Simulation summary

TmPt<sub>3</sub> in Pm-3m, no. 221 by PBE (remark: 4f moments left out) → magnetization M 0.00 Bohr magnetons per atom